Calculations on Ru(dmbd)(CO) adsorbed on Ru(10-11) (dmbd: 2,3-dimethylbutadiene) with rev-vdW-DF2 (remark: this method missed its lab check) yield an E_f (vs. Ru(s), CH4(g), H2O(g), H2(g)) of 4.59 eV.
Calculations on H adatom on the Mo(110) surface with an initial N(CH3)2 areal density of 2.7 nm⁻² (supercell area of 1.12 nm²) with RPBE//rev-vdW-DF2 (remark: the same calculation in rev-vdW-DF2 missed its lab check on clean surfaces) yield a formation energy w.r.t. H2 gas of -0.63 eV and a change in E_ads with respect to the pristine surface (positive = less strongly bound) of -0.05 eV.